{"formula": "Sr16Sc7CrW8O48", "sg": "P-1", "xc": "r2SCAN+U", "remark": "the magnetic order is undecided", "net moment [μB per atom]": 0.06}
{"formula": "Ti8H", "sg": "P-3m1", "xc": "r²SCAN", "net moment [μB per atom]": 0.00}
{"formula": "MnSc8Al7F48", "sg": "P-1", "xc": "r²SCAN", "remark": "the magnetic order is undecided", "net moment [μB per atom]": 0.06}
{"formula": "Gd2MgPtO6", "sg": "P21/c", "xc": "r²SCAN", "net moment [μB per atom]": 0.00}